[GGA-PBEsol] Ce2HfO6 [Immm]: volume = 12.2 Å³ per atom
[GGA-PBE] HfO8Ti2V [Pmmm, No. 47]: volume = 11.1 Å³ per atom
[PBE+D3] AlAs2In2Sb [Imm2, No. 44], uniaxial strain ∥ [001]: +2%, transverse dimensions constant: strain-induced change in total energy = 2.541 meV per atom, longitudinal stress in uniaxial tension (+) or compression (−) = 1.465 GPa
[HSE06 hybrid DFT] HfO6Pb2Sn [Pmm2, No. 25]: theoretical band gap Eg = 3.46 eV
[MACE-MPA-0 (machine-learned potential)] BiHf2KO6 [C2/m, No. 12]: volume = 18.6 Å³ per atom
[GGA-PBEsol] TaW [Cmmm, No. 65]: DOS near EF (about ±0.2 eV) = 0.749 states/eV per atom, average vF = 6.410 10⁵ m/s
[PET-OMat-S (machine-learned potential)] beta1-Ni3Si, -1% biaxial strain parallel to (001): lowest optical-branch frequency at the BZ center (negative for an imaginary mode) = 190.6 1/cm
[GGA-PBEsol] CoAgCu [Imm2], at 6 GPa: volume = 12.5 Å³ per atom